Computed values

DFT-LDA run on orthorhombic ordered AlP₀.₇₅As₀.₂₅ in Amm2, No. 38, Vac_P× (site 2 of 2), (001)-oriented, in-plane biaxial strain of -1.2%, supercell size 32 atoms (remark: doubtful: the moment doesn't fit the electron count, so bands are partly filled on this k-mesh) finished: total magnetization of the cell = 0.642 Bohr magnetons, max. atomic spin moment m_s = 0.038 Bohr magnetons
r2SCAN meta-GGA run on cubic O₈SiZr₃ in P4̄3m, No. 215, Vac_Zr×, 48-atom supercell finished: mean outward NN displacement Δr around the defect = -0.015 Å, maximum host-atom displacement Δr_max = 0.276 Å